{"formula": "the transition state of the gas-phase abstraction Ti(CH3)Cl3 + NH2 → Ti(CH2)Cl3 + NH3", "case": "doublet path", "xc": "ωB97X-D3(BJ)", "magnitude of the imaginary frequency [cm-1]": 1753, "C-N distance (additional bond between the two reactants) [Å]": 2.56, "C-N Mayer bond order (additional bond between the two reactants)": 0.14, "total Hirshfeld charge on the first reactant's atoms [e]": -0.01, "net spin population on the first reactant's atoms": 0.43}
{"formula": "transition state for the gas-phase abstraction reaction RhH(CO)4 + NH2 → Rh(CO)4 + NH3", "case": "S = 1/2 pathway", "xc": "ωB97X-D3(BJ)", "magnitude of the imaginary frequency [cm-1]": 83, "total Hirshfeld charge on the first reactant's atoms [e]": 0.00, "net spin population on the first reactant's atoms": 0.11}
{"formula": "transition state of the gas-phase reaction Ru(dmpd)2 + Si(OH)(NH2)3 → Ru(OSi(NH2)3)(dmpd) + Hdmpd", "case": "singlet path; second reactant: a molecular model of a silanol on nitride; surface modeled: silicon nitride; Hdmpd: 2,4-dimethyl-1,3-pentadiene, dmpd: 2,4-dimethylpentadienyl", "xc": "ωB97X-D3(BJ)", "magnitude of the imaginary frequency [cm-1]": 1332, "total Hirshfeld charge on the first reactant's atoms [e]": 0.11}
{"formula": "transition state of the gas-phase protolysis V(N(CH3)2)4 + HCOOH → V(N(CH3)2)3(HCOO) + HN(CH3)2", "case": "S = 1/2 pathway", "xc": "ωB97X-D3(BJ)", "magnitude of the imaginary frequency [cm-1]": 100, "total Hirshfeld charge on the first reactant's atoms [e]": 0.12, "net spin population on the first reactant's atoms": 1.00}
{"formula": "the transition state of the gas-phase ligand exchange MoI4 + BCl3 → MoClI3 + BCl2I", "case": "triplet path, step 2 of 2", "xc": "ωB97X-D3(BJ)", "magnitude of the imaginary frequency [cm-1]": 145, "total Hirshfeld charge on the first reactant's atoms [e]": 0.11, "net spin population on the first reactant's atoms": 1.94}
{"formula": "transition state of the gas-phase oxidative addition Mo(EtCp)2 + CH3OH → MoH(CH3O)(EtCp)2", "case": "along the singlet reaction coordinate", "xc": "ωB97X-D3(BJ)", "magnitude of the imaginary frequency [cm-1]": 1334, "total Hirshfeld charge on the first reactant's atoms [e]": 0.16}
{"formula": "transition state of the gas-phase ligand exchange Co(acac)2 + SiH(CH3)3 → CoH(acac) + Si(CH3)3(OC(CH3)(CHC(CH3)(O)))", "case": "quartet path; acac: acetylacetonate", "xc": "ωB97X-D3(BJ)", "magnitude of the imaginary frequency [cm-1]": 102, "Co-Si distance (additional bond between the two reactants) [Å]": 2.76, "Co-Si Mayer bond order (additional bond between the two reactants)": 0.24, "total Hirshfeld charge on the first reactant's atoms [e]": 0.08, "net spin population on the first reactant's atoms": 2.92}
{"formula": "transition state of the gas-phase oxidative addition IrCp + H2O → IrHCp(OH)", "case": "along the singlet reaction coordinate", "xc": "ωB97X-D3(BJ)", "magnitude of the imaginary frequency [cm-1]": 1152, "total Hirshfeld charge on the first reactant's atoms [e]": 0.01}
{"formula": "the transition state of the gas-phase protolysis SiHCl3 + HBr → SiHBrCl2 + HCl", "case": "singlet path", "xc": "ωB97X-D3(BJ)", "magnitude of the imaginary frequency [cm-1]": 414, "total Hirshfeld charge on the first reactant's atoms [e]": 0.06}
{"formula": "transition state of the gas-phase protolysis Pt(MeCp)(CH3)3 + HBr → Pt(CH3)3Br + MeCpH", "case": "singlet path; MeCpH: 1-methylcyclopentadiene", "xc": "ωB97X-D3(BJ)", "magnitude of the imaginary frequency [cm-1]": 121, "total Hirshfeld charge on the first reactant's atoms [e]": 0.49}
{"formula": "transition state for conversion of Ti(OH)3I and H2O into Ti(OH)4 and HI by homogeneous vapor-phase protonolysis", "case": "along the singlet reaction coordinate", "xc": "ωB97X-D3(BJ)", "magnitude of the imaginary frequency [cm-1]": 523, "total Hirshfeld charge on the first reactant's atoms [e]": -0.01}
{"formula": "the transition state of the gas-phase ligand exchange GeH3CH3 + Al(CH3)3 → GeH2(CH3)2 + AlH(CH3)2", "case": "singlet path", "xc": "ωB97X-D3(BJ)", "magnitude of the imaginary frequency [cm-1]": 342, "Ge-Al distance (additional bond between the two reactants) [Å]": 2.71, "Ge-Al Mayer bond order (additional bond between the two reactants)": 0.28, "total Hirshfeld charge on the first reactant's atoms [e]": 0.06}
{"formula": "transition state for gas-phase abstraction from RhH(PF3)4 by atomic hydrogen to give Rh(PF3)4 and H2", "case": "S = 1/2 pathway", "xc": "ωB97X-D3(BJ)", "magnitude of the imaginary frequency [cm-1]": 472, "total Hirshfeld charge on the first reactant's atoms [e]": -0.03, "net spin population on the first reactant's atoms": 0.17}
{"formula": "the transition state of the gas-phase silylation IrCl3 + SiHCl3 → Ir(SiCl3)Cl2 + HCl", "case": "triplet path", "xc": "ωB97X-D3(BJ)", "magnitude of the imaginary frequency [cm-1]": 691, "Ir-H distance (additional bond between the two reactants) [Å]": 1.62, "Ir-H Mayer bond order (additional bond between the two reactants)": 0.55, "total Hirshfeld charge on the first reactant's atoms [e]": -0.11, "net spin population on the first reactant's atoms": 1.96}
{"formula": "first transition state in the aqueous cleavage of the Hf-O bond of Hf(OH)3-OTi(OH)3 (a cluster model of doped or mixed HfO2) by HCl", "case": "3 further explicit waters, etchant at 1 mol/L, its parts already together, a path on which the metal first binds the new group; at this point: Hf-Cl forms", "xc": "B3LYP-D4/C-PCM", "magnitude of the imaginary frequency [cm-1]": 63, "angle between the forming bond and the bond to the leaving group [degrees]": 65}
{"formula": "transition state of the gas-phase oxidative addition Rh(EtCp)(CO) + H2O → RhH(EtCp)(OH)(CO)", "case": "along the singlet reaction coordinate", "xc": "ωB97X-D3(BJ)", "magnitude of the imaginary frequency [cm-1]": 1157, "total Hirshfeld charge on the first reactant's atoms [e]": 0.18}
{"formula": "the transition state of the gas-phase protolysis Ta(CH3O)3(OH)2 + H2O → Ta(CH3O)2(OH)3 + CH3OH", "case": "singlet path", "xc": "ωB97X-D3(BJ)", "magnitude of the imaginary frequency [cm-1]": 864, "total Hirshfeld charge on the first reactant's atoms [e]": 0.01}
{"formula": "transition state of the gas-phase protolysis NiCp(NO) + HCOOH → Ni(HCOO)(NO) + CpH", "case": "along the singlet reaction coordinate", "xc": "ωB97X-D3(BJ)", "remark": "spin-contaminated", "magnitude of the imaginary frequency [cm-1]": 1211, "total Hirshfeld charge on the first reactant's atoms [e]": 0.17, "magnitude of the net spin population on the first reactant's atoms": 0.03}
{"formula": "second transition state in the aqueous cleavage of the Sn-O bond of Sn(CH3)(OH)2-OSn(OH)2CH3 (a cluster model of a tin-oxo resist) by HF2⁻ with NH4⁺", "case": "3 further explicit waters, etchant at 1 mol/L, its parts already together, a path on which the metal first binds the new group; at this point: Sn-F forms", "xc": "B3LYP-D4/C-PCM", "magnitude of the imaginary frequency [cm-1]": 48}
{"formula": "the transition state of the gas-phase protolysis Ta((CH3)3CN)(N(CH3)2)3 + N2H4 → Ta((CH3)3CN)(N(CH3)2)2(NH2NH) + HN(CH3)2", "case": "singlet path", "xc": "ωB97X-D3(BJ)", "magnitude of the imaginary frequency [cm-1]": 1044, "total Hirshfeld charge on the first reactant's atoms [e]": -0.16}
{"formula": "transition state of the gas-phase ligand exchange MoF5 + Al(N(CH3)2)3 → Mo(N(CH3)2)F4 + Al(N(CH3)2)2F", "case": "doublet path, step 2 of 2", "xc": "ωB97X-D3(BJ)", "magnitude of the imaginary frequency [cm-1]": 80, "total Hirshfeld charge on the first reactant's atoms [e]": -0.15, "net spin population on the first reactant's atoms": 0.97}
{"formula": "transition state of the gas-phase ligand exchange Ni(acac)2 + Al(CH3)3 → Ni(acac)(CH3) + Al(acac)(CH3)2", "case": "triplet path, step 2 of 2; acac: acetylacetonate", "xc": "ωB97X-D3(BJ)", "magnitude of the imaginary frequency [cm-1]": 142, "Ni-Al distance (additional bond between the two reactants) [Å]": 2.62, "Ni-Al Mayer bond order (additional bond between the two reactants)": 0.14, "O-Al distance (additional bond between the two reactants) [Å]": 2.09, "O-Al Mayer bond order (additional bond between the two reactants)": 0.35, "total Hirshfeld charge on the first reactant's atoms [e]": 0.22}
{"formula": "transition state of the gas-phase protolysis Ru(acac)2(CO)2 + HI → Ru(acac)I(CO)2 + Hacac", "case": "singlet path; Hacac: acetylacetone (enol), acac: acetylacetonate", "xc": "ωB97X-V", "magnitude of the imaginary frequency [cm-1]": 109, "total Hirshfeld charge on the first reactant's atoms [e]": 0.33}
{"formula": "transition state for conversion of Sn(CH3)3(OH) and H2O into Sn(CH3)2(OH)2 and CH4 by homogeneous vapor-phase protonolysis", "case": "along the singlet reaction coordinate", "xc": "ωB97X-D3(BJ)", "magnitude of the imaginary frequency [cm-1]": 1229, "total Hirshfeld charge on the first reactant's atoms [e]": 0.02}
{"formula": "transition state of the gas-phase reaction Ru(C2H5)Cp(CO)2 + Si(O)(OSiH3)2 → Ru(OSi(OSiH3)2(CH2CH3))Cp(CO)2", "case": "singlet path, step 2 of 2; second reactant: a molecular model of a silanone, which is an Si=O; surface modeled: silica", "xc": "ωB97X-D3(BJ)", "magnitude of the imaginary frequency [cm-1]": 138, "C-O distance (additional bond between the two reactants) [Å]": 1.44, "C-O Mayer bond order (additional bond between the two reactants)": 0.68, "total Hirshfeld charge on the first reactant's atoms [e]": 0.07}
{"formula": "transition state of the gas-phase abstraction Rh(EtCp)(chd) + Br → Rh(cyclo[CH2CHCHCHCHCH])(EtCp) + HBr", "case": "doublet path; chd: 1,3-cyclohexadiene", "xc": "ωB97X-D3(BJ)", "magnitude of the imaginary frequency [cm-1]": 807, "total Hirshfeld charge on the first reactant's atoms [e]": 0.26, "net spin population on the first reactant's atoms": 0.73}
{"formula": "transition state of the gas-phase protolysis Ru(C2H5)Cp(CO)2 + H2O2 → Ru(OOH)Cp(CO)2 + C2H6", "case": "singlet PES, step 2/2", "xc": "ωB97X-D3(BJ)", "magnitude of the imaginary frequency [cm-1]": 59, "C-O distance (additional bond between the two reactants) [Å]": 1.47, "C-O Mayer bond order (additional bond between the two reactants)": 0.65, "total Hirshfeld charge on the first reactant's atoms [e]": 0.03}
{"formula": "transition state of the gas-phase oxidative addition Ru(dmbd)(CO)2 + PH3 → RuH(dmbd)(PH2)(CO)2", "case": "singlet path, step 2 of 2; dmbd: 2,3-dimethylbutadiene", "xc": "ωB97X-D3(BJ)", "magnitude of the imaginary frequency [cm-1]": 226, "total Hirshfeld charge on the first reactant's atoms [e]": 0.17}